Simulation summary

CaLaAuSi3 (P6/mmm)
functional: r2SCAN
incompressibility: 83 GPa

Tl2Cu2SnS4 (Fmm2)
functional: r2SCAN+rVV10
incompressibility: 46 GPa

Ni2O5P (Pnma)
functional: r2SCAN
incompressibility: 159 GPa

Pt4Cu4La16SrBa7O40 (C2/m)
functional: r2SCAN+U
incompressibility: 124 GPa

Ba7MnRu16O48 (P31m)
functional: r2SCAN
incompressibility: 80 GPa

RbWOBr4 (C2/m)
functional: r2SCAN
incompressibility: 20 GPa

ZnZr3 (I4/mmm)
functional: r2SCAN
incompressibility: 96 GPa

BiY4S2 (Cmcm)
functional: r2SCAN+rVV10
incompressibility: 81 GPa

Bi3Sr7O2 (I4/mmm)
functional: r2SCAN
incompressibility: 37 GPa

InNi7S16 (R-3)
functional: r2SCAN
incompressibility: 90 GPa

Sn3Cd6Sr2 (P-62m)
functional: PBEsol
incompressibility: 46 GPa

Sn2CuY3 (Pnma)
functional: r2SCAN+rVV10
incompressibility: 70 GPa